Calculated properties

Within PET-MAD-S 1.6 (machine-learned potential), TaCu (R-3m) is found to have a lowest q = 0 optical phonon frequency ν_opt (minus sign if imaginary) of 93.82 cm-1.
NiAs-type BaO (P63/mmc) (-1.6% biaxial strain in the (11-20) plane) was studied in WC, where its strain energy equals 4.388 meV per atom and its average in-plane stress (σxx + σyy)/2 (tensile > 0) equals -2.156 GPa.
CdZn3S3Se (Amm2) was studied in DFT-LDA, where its calculated minimum direct energy gap equals 0.844 eV.
Within PBEsol+U, LaMnSbO6 (P312) (+2% (0001) biaxial strain, out-of-plane dimension fixed) is found to have a net magnetization of 0.33 Bohr magnetons per atom.
orthorhombic SrCuO2 (-2.4% [001] uniaxial strain) was studied in PBEsol+DMFT, where its maximum long-time d-shell magnetic moment in the paramagnetic phase equals 0.793 μ_B and its instantaneous d-shell moment (maximum over sites) equals 0.921 μ_B.
Within DFT-LDA, AlBN2 (Pmma) is found to have a me* of 0.58 m0.
Within GGA-PBEsol, ZnSiO3 ilmenite (+3.6% [0001] uniaxial strain) is found to have a strain energy of 9.261 meV per atom and a uniaxial stress σ (positive in tension) of 9.165 GPa.
Within PET-OMat-S (machine-learned potential), NiCu2Sn4 (C2/m) is found to have a Hill-averaged shear modulus GH of 29.85 GPa, an aggregate Young's modulus Y (VRH) of 79.51 GPa, a ν_VRH of 0.332, a longitudinal sound speed in the polycrystalline material of 3.835 km s⁻¹, a transverse elastic wave velocity in the polycrystal of 1.923 km s⁻¹ and an elastic Debye temperature θD of 238.9 K.